First-principles data

When gaseous MoCl5(NCO) (name: pentachloro(isocyanato)molybdenum) is calculated with ωB97M-V//ωB97X-D3(BJ), the energy change on relaxation and rearrangement of the cation after vertical ionization is -2.14 eV and the energy change of the anion on relaxation from the neutral geometry is -0.28 eV.
We ran HSE06 on r2SCAN geometries on an Al atom inserted into amorphous SiO2 (charge +1, Fermi level at the gap centre, ⟨lowest-energy site⟩ averaged over the simulation cells) (remark: not checked against measurements; a learned potential made the glass) and found that its dissolution energy with respect to a free Al atom is -3.02 eV.
We ran LAK on r2SCAN geometries on an In atom (bonded to 5 O at 2.07 to 2.37 Å) in amorphous In-Ga oxide (In:Ga = 1:5) (defect-free, quenched sample 1) (remark: such values missed their lab check, which had only other elements; a learned potential made the glass) and found that its C_Q (e²qQ/h) of ¹¹⁵In is 389 MHz.
We ran B2GP-PLYP-D3(BJ)//ωB97X-D3(BJ) on the gas-phase dissociative electron attachment e⁻ + SiF3(OCH2CF3) → SiF3⁻ + OCH2CF3 (remark: not checked against measurements) and found that its thermodynamic energy threshold E_thr at 0 K is 3.06 eV.
We ran scalar-relativistic r2SCAN on an isolated pair of neutral Mn and As atoms (lowest electronic state found, positive if the As end is positive) and found that its dipole moment with the atoms 2 Å apart is -3.38 D and its dipole moment with the atoms 2.2 Å apart is -3.81 D.
When the initial uptake of (cyclopentadienyl)tris(dimethylamido)hafnium with no inhibitor on clean Cu(111) vs. β-Si3N4(0001) bearing 6.0 OH/nm² and 6.0 NH/nm² (precursor pressure at the surface 10 Pa) is calculated with transition-state theory on rev-vdW-DF2//r2SCAN+rVV10 (no better than guessing on published processes) (remark: this method missed its lab check on sticking probabilities; first steps on ideal surfaces, not a film's selectivity; the slab has a lower form; this approach missed its lab check on selectivity; uptake on Cu(111) may be too high; uptake on hydroxylated Si3N4 may be too high), the base-10 logarithm of the Cu(111)-to-hydroxylated-Si3N4 uptake rate ratio at 150 °C is -1.6, the base-10 logarithm of the Cu(111)-to-hydroxylated-Si3N4 uptake rate ratio at 250 °C is -2.5 and the base-10 logarithm of the Cu(111)-to-hydroxylated-Si3N4 uptake rate ratio at 350 °C is -2.9.
When hydrogen interstitial (H_i) in a-In-Ga-Zn-O with In:Ga:Zn = 3:1:1 (Δμ = 0 relative to ½H2, EF = CBM, sample 5 with 168 atoms) is calculated with DFT-HSE06 (remark: a learned potential made the glass; not checked against measurements; includes a lasting rearrangement of the glass), the lowest formation energy over all sites for a hydroxyl next to two trapped electrons at charge -1 is -0.07 eV.
When a C atom (bonded to H, C and N; one of 2 alike) of intact adsorbed imidazole on a-SiO2 (4.1 F/nm²) (0.69 nm⁻² coverage) is calculated with PBEsol ΔSCF on r2SCAN+rVV10 geometries (remark: its lab check passed, but had no case like this; one small patch, and a learned potential made the glass; the surface is metastable, as it has a lower form), the EB(C 1s) (adsorbate-free surface E_vac = 0, calibrated to one experimental line) is 292.16 eV.
When an O atom (bonded to 1 In, 1 Ga and 2 Zn; 3.05 Å from the defect) at an O vacancy holding two H (charge +2; as one H on metal and a hydroxyl; the missing O was bonded to 3 In; nearest metals In at 2.0 Å, In at 2.1 Å, In at 2.3 Å, Zn at 3.1 Å and In at 3.2 Å) in amorphous InGaZnO4 is calculated with HSE06 on r2SCAN geometries (remark: such values missed their lab check; a learned potential made the glass), the electric quadrupole coupling constant C_Q of the O-17 nucleus is -1.58 MHz.
When SiMe4 adsorbed on a free monolayer of MoS2, with one top S in 16 missing (adsorbed without dissociation, 0.72/nm²) is calculated with HSE06-D3//r2SCAN+rVV10 (remark: not checked against measurements), the adsorption energy E_ads (negative = exothermic) is -0.61 eV.
When the vapor-phase ligand metathesis of SiCl4 with AlH(CH3)2 giving SiHCl3 and Al(CH3)2Cl is calculated with transition-state theory with Eckart tunneling on PBE0-D3(BJ)//ωB97X-D3(BJ) (remark: not checked against measurements; overstated, as the saddle lies below the reactants), the base-10 logarithm of the limiting high-pressure rate constant k∞ in cm³ molecule⁻¹ s⁻¹ at 100 °C is -13.9, the base-10 logarithm of the limiting high-pressure rate constant k∞ in cm³ molecule⁻¹ s⁻¹ at 200 °C is -14.1, the base-10 logarithm of the limiting high-pressure rate constant k∞ in cm³ molecule⁻¹ s⁻¹ at 300 °C is -14.2 and the base-10 logarithm of the limiting high-pressure rate constant k∞ in cm³ molecule⁻¹ s⁻¹ at 400 °C is -14.2.
We ran B2GP-PLYP-D3(BJ)//ωB97X-D3(BJ) on the gas-phase dissociative electron attachment e⁻ + Sn(O)Me2 → Sn(O)Me + CH3⁻ (remark: not checked against measurements) and found that its thermodynamic energy threshold E_thr at 0 K is 2.54 eV.
When an O atom (bonded to 2 In and 2 Ga; to 2 In and 1 Ga without the defect; 3.44 Å from the defect) at an O vacancy holding one H (charge -1; as H on metal; the missing O was bonded to 1 In and 2 Ga; nearest metals In at 1.5 Å, Ga at 1.7 Å, Ga at 2.7 Å, Ga at 3.5 Å and In at 3.7 Å) in indium gallium oxide (amorphous, 1 In per 1 Ga) is calculated with LAK on r2SCAN geometries (remark: such values missed their lab check; a learned potential made the glass; metals trap two of the electrons, and in HSE06 such forms are almost never as stable as charge +1), the electric quadrupole coupling constant C_Q of the O-17 nucleus is -2.13 MHz.
We ran ωB97M-V//ωB97X-D3(BJ) on dissociative attachment (e + PbO → Pb⁻ + O, gas phase) (remark: not checked against measurements) and found that its thermodynamic energy threshold E_thr at 0 K is 3.45 eV.
We ran ωB97M-V//ωB97X-D3(BJ) on the gas-phase dissociation ZrCl3(OEt) → ZrCl2(OEt) + Cl (remark: not checked against measurements) and found that its BDE at 0 K is 4.98 eV.
When the gas-phase reaction SiMe3(NHSiMe3) + HF → SiMe2F(NHSiMe3) + CH4 is calculated with CCSD(T)//PBE0-D3(BJ) (remark: not checked against measurements; the barrier from the reactants' complex may be much higher), the one-step activation enthalpy at 298 K relative to the separated reactants is 133.3 kJ/mol.
We ran CCSD(T)//ωB97X-D3(BJ) on the gas-phase ion-pair formation e⁻ + 4-NCC6H4NH2 → C7H4N⁺ (SMILES N#Cc1cc[c]cc1) + NH2⁻ + e⁻ (parent molecule: 4-aminobenzonitrile) (remark: not checked against measurements) and found that its thermodynamic energy threshold E_thr at 0 K is 12.65 eV.
When the gas-phase reaction Zr(OtBu)4 → Zr(OtBu)3 + OtBu is calculated with a collision-limit estimate on PBE0-D3(BJ) (remark: not checked against measurements), the log10 of the upper limit to the high-pressure-limit rate constant (s⁻¹) at 200 °C is -32.0, the log10 of the upper limit to the high-pressure-limit rate constant (s⁻¹) at 300 °C is -22.9 and the log10 of the upper limit to the high-pressure-limit rate constant (s⁻¹) at 400 °C is -16.5.
When the reaction O-H* + Hf(NMe2)4 → O-Hf(NMe2)3* + HNMe2 (first ligand exchange) on OH-covered bixbyite In2O3(111), bridging OH site density 3.4 per nm² (1.78 nm² simulation cell) is calculated with rev-vdW-DF2//r2SCAN+rVV10 (remark: r2SCAN+rVV10 missed its lab check on barriers; a barrierless path may exist; a lower path may exist), the activation energy from the adsorbed state is 0.16 eV, the transition-state energy relative to the separated reactants is -1.58 eV, the reverse activation energy from the adsorbed products is 0.18 eV and the max(Ej − Ei) over all states i and later states j of the reaction path, including the desorbed state is 0.33 eV.
When the reaction CHNH* → HCN* + H* on Al/Ir-terminated IrAl(110) is calculated with RPBE//rev-vdW-DF2, the activation energy from the adsorbed reactant is 1.43 eV.
When anatase-phase TiO2 in which hafnium replaces 1 of the titanium atoms in 8 formula units ((101) film at -2% biaxial strain, space group Cm, the ideal anatase cell's axes) is calculated with DFT (LDA) (remark: not checked against measurements), the unit cell parameter a is 3.804 Å, the unit-cell edge length b is 3.692 Å, the c-axis lattice constant is 9.560 Å, the V/Z is 33.53 Å^3 and the largest departure of a unit-cell angle from 90° is 2.7 °.
We ran PBE0-D3(BJ) on r2SCAN+rVV10 geometries on the reaction Si-CH3 + CH3OH → Si-OCH3 + CH4 of one molecule with one Si-CH3 bond in hydrogenated amorphous silicon carbonitride (SiCN:H) with 39% H (modelled as Si36N22C28H54) (at one 1.87 Å bond picked as typical, with the attacked Si bonded to 1 H and 3 C, and the leaving C to 3 H and 1 Si at angles of 105°, 113° and 114° to the bond) (remark: barely checked against measurements; the glass is a bond-switching model; probably about 0.2 eV too low, to judge by coupled cluster on molecules) and found that its saddle-point energy (isolated molecule + pristine glass taken as zero) is 1.97 eV and its barrier height from the molecule's lowest-energy configuration adjacent to the bond is 2.63 eV.
When SiH2CH3_ad → SiHCH3_ad + H_ad on IrSi (011) (Si-terminated, axes b < a < c) is calculated with r2SCAN+rVV10//rev-vdW-DF2 (remark: the same calculation in rev-vdW-DF2 missed its lab check; no saddle was found on the path), the forward barrier on the proposed reaction coordinate, measured from the adsorbed reactant is 0.30 eV.
When anatase TiO2 co-doped with 4 Ga and 4 Sb on Ti sites per 8 formula units (most favorable arrangement found, no external stress) is calculated with DFT (LDA) (remark: the same calculation in r2SCAN+rVV10 missed its lab check; these methods wrongly put other TiO2 phases below rutile), the energy relative to rutile is 242.1 meV per formula unit.
We ran transition-state theory on r2SCAN+rVV10 on the reaction HfCpCl3 → Hf(C5H5)Cl2* + Cl* (HfCpCl3 = trichloro(cyclopentadienyl)hafnium) at a full inhibitor layer of (dimethylamino)trimethylsilane (bound by SiMe3(NMe2) → SiC5H14N* + ½ H2; 1.9 per nm²), less one molecule per cell, on bare Ru(0001) slab (1.57 nm² periodic slab, gas held at 10 Pa) (remark: not checked against measurements; an unconfirmed saddle; with estimated vibrations) and found that its Arrhenius activation energy Ea with the adsorbed state as initial state, T = 250 °C is 0.19 eV, its log10 of the forward prefactor in s⁻¹ at 250 °C, with the adsorbed state as the initial state is 13.1, its log10 of the first-order rate constant for reaction of the adsorbed species, in s⁻¹, at 250 °C is 11.2, its log10 of the backward rate constant (s⁻¹) at 250 °C is 10.7 and its log10 of the forward rate per site in s⁻¹ at 250 °C, ignoring the reverse reaction is 4.1.
When the copper interstitial (Cu_{i}) in sinoite (Si2ON2) is calculated with r2SCAN with HSE06 band edges (remark: a lower state may be missing; the carriers may be the host's own; a charge may not be stable; a further charge may be stable), the upper limit of the stable charge-state range is 2 e.
When the reaction Mo((CH3)3CN)2(N(CH3)2)(NH)* → Mo((CH3)3CN)2(HN(CH3)2)N* on Mo/N-terminated β-Mo2N(001) is calculated with r2SCAN+rVV10//rev-vdW-DF2 (remark: the same calculation in rev-vdW-DF2 missed its lab check; the program warned about an electronic state; a much lower path may exist), the activation energy from the adsorbed reactant is 2.18 eV.
We ran ωB97M-V/SMD//B3LYP-D4 with no outer waters on aqueous-phase [WO2(C2H5O2)(OH)(H2O)] (distorted octahedral, singlet, ligand bound by 1 alcohol O and 1 alcohol OH, protonated at coordinated alcohol O; ligand, in any protonation state: ethylene glycol) and found that its Wiberg bond order from W to the ligand's alcohol O is 0.76, its Wiberg bond order from W to the ligand's alcohol OH is 0.21, its Wiberg bond index between tungsten and the oxo oxygen is 1.64, its W-OH bond order (Wiberg) is 0.76 and its Wiberg bond order between W and coordinated water is 0.19.
We ran TASK on r2SCAN geometries on Ge (Fd-3m) with Sn on 1.56% of the Ge sites (6.8×10²⁰ cm⁻³) (periodic array of neutral dopants, at the undoped r2SCAN lattice, no spin-orbit coupling, conduction band edge taken at L) (remark: not checked against measurements) and found that its Γ-valley energy relative to the conduction band minimum in the undoped host is -0.077 eV, its Δ(EΓ − Ec) of the Γ conduction valley on doping is 0.017 eV, its EΔ − E_CBM (undoped, valley at k = 0.81 kX) is 0.439 eV and its dopant-induced change in the offset from the band edge of the conduction valley at 0.81 of the Γ–X line is -0.021 eV.
We ran DFT-r2SCAN on a Ga atom (neighbours O at 1.82, 1.84 and 1.95 Å; nearest metal Zn at 2.69 Å; 2.47 Å from the defect) with the most spin in its sphere at an O vacancy holding one H (charge 0; as H on metal; the missing O was bonded to 3 In and 1 Ga; nearest metals In at 2.2 Å, Ga at 2.5 Å, In at 2.7 Å, In at 2.9 Å and Zn at 3.4 Å) in amorphous In-Ga-Zn oxide (In:Ga:Zn = 5:1:6) (remark: not checked against measurements; a learned potential made the glass; it may ionize in a larger cell; this method's Ga and In couplings were 30 to 70% too small in two measured radicals; the isotropic part lacks core polarization; this form is never the stable one in HSE06) and found that its isotropic hyperfine parameter for ⁶⁹Ga is 1196 MHz, its ⁶⁹Ga principal hyperfine coupling (smallest in magnitude) is 1141 MHz, its intermediate-magnitude principal component of the gallium-69 hyperfine interaction is 1146 MHz and its ⁶⁹Ga hyperfine coupling Azz (largest-magnitude principal value) is 1302 MHz.
We ran DD-PBE0 on r2SCAN+rVV10 geometries on TiO2 (rutile phase, 16-f.u. supercell, 1 Ti replaced with Hf) (stress-free, space group Fmmm) (remark: not checked against measurements) and found that its calculated bandgap is 3.06 eV.
We ran r2SCAN+rVV10 on ZrO2:Sn (Pca2₁, Sn on 25% of cation sites) (zero stress, single Zr24Sn8O64 SQS, homogeneous polarization switching via Pbcm, O ions crossing the cation planes) (remark: this method missed its lab check; real films switch at far lower fields) and found that its intrinsic coercive field from the maximum slope of the switching path, forward is 13.3 MV/cm and its homogeneous-switching coercive field from the path's steepest slope, backward is 13.2 MV/cm.